First-principles data

crystal & symmetry & case & functional & result \\
\hline
MgHf₂Pt₄Zn intermetallic & R3̄m, No. 166 & +1.2% uniaxial strain along [0001] & vdW-DF-cx & DOS near E_F (about ±0.2 eV) 0.496 states/eV per atom \\
vanadium silicide (VSi₄) & Im3̄m, No. 229 & - & r2SCAN & DOS near E_F (about ±0.2 eV) 0.478 states/eV per atom; Voigt–Reuss–Hill shear modulus 80.70 GPa; Hill-averaged Young's modulus 200.9 GPa; elastic stiffness constant C11 181.1 GPa; elastic stiffness constant C12 106.1 GPa; elastic stiffness constant C44 133.9 GPa \\
Cr2PtB2 & Immm & on the lattice of Cr2NiB2 & HSEsol & DOS near E_F (about ±0.2 eV) 0.347 states/eV per atom \\
hcp Ta & - & - & revTPSS & DOS near E_F (about ±0.2 eV) 1.284 states/eV per atom \\
SrAuSn2 & Cmcm & -2% uniaxial strain along [100] & vdW-DF3-opt1 & DOS near E_F (about ±0.2 eV) 0.364 states/eV per atom \\
NbWCN & Pm, No. 6 & -1% biaxial strain in the (001) plane & PBEsol & DOS near E_F (about ±0.2 eV) 0.290 states/eV per atom \\
chromium iron gallium nitride (Cr₂FeGaN) & P4/mmm, No. 123 & - & HSE06 & DOS near E_F (about ±0.2 eV) 0.205 states/eV per atom; DOS spin polarization near E_F 63.22 %; maximum spin magnetic moment on a single atom 3.136 μB \\
NiIn₅ intermetallic & P4/mmm, No. 123 & - & HSE06 & DOS near E_F (about ±0.2 eV) 0.414 states/eV per atom \\
PdNiAuIn intermetallic & Pmmm, No. 47 & - & vdW-DF2 & DOS near E_F (about ±0.2 eV) 0.282 states/eV per atom \\
hafnium tantalum silicide (Hf₃Ta₃Si₄) & Amm2, No. 38 & +2% uniaxial strain along [100], other dimensions held & OFR2 & DOS near E_F (about ±0.2 eV) 0.304 states/eV per atom \\
lanthanum indium germanide (La₆InGe₂) & P6̄2m, No. 189 & on the lattice of La6InSn2 & r2SCAN+SOC & DOS near E_F (about ±0.2 eV) 1.064 states/eV per atom \\
PtAu4Li4 & I4/mmm & - & vdW-DF3-opt2 & DOS near E_F (about ±0.2 eV) 0.245 states/eV per atom \\